* wurtzite aluminum nitride, Be_Al–Sc_Al complex, charge +1, spin 1, about C1 symmetry, nucleus: Al with 4 N at 1.87 to 1.90 Å, 1.89 Å from the atom with the most spin: DD-PBE0 on HSE06 geometries quadrupole coupling eQVzz/h of ²⁷Al 5.00 MHz, net spin on the atom (in its Voronoi cell) -0.002 electrons